compound, system, theory, remark, result
amorphous Al2O3 bearing 7.2 fluorine atoms per square nanometer, "F atom (bonded to Si, and to Al of the surface; F-Si 1.73 Å, F-surface Al 1.98 Å) of intact adsorbed SiF4, coverage 0.90 per nm²", PBEsol ΔSCF on r2SCAN+rVV10 geometries, "not checked against measurements; one small patch, and a learned potential made the glass; the surface is metastable, as it has a lower form; at best metastable, as a reacted form is lower; a bond of the surface opens", chemical shift ΔEb of the fluorine 1s binding energy relative to fluorine bonded to silicon in SiF4 vapour -1.25 eV
am-SiO2 with a surface OH concentration of 4.1 per nm², "F atom (in FXe; bonded to Xe) of reacted XeF2 (split into FXe (on O) and F (on Si)), coverage 0.69 per nm²", r2SCAN ΔSCF on r2SCAN+rVV10 geometries, "not checked against measurements; one small patch, and a learned potential made the glass; the surface is metastable, as it has a lower form; other products may be lower; less sure, as electrons probably drifted into a level that the hole pulls down", "chemical shift ΔEb of the fluorine 1s binding energy relative to fluorine bonded to xenon in XeF2 vapour -1.33 eV; F 1s BE shift due to final-state effects, referenced to F bound to Xe in XeF2 vapor -1.18 eV"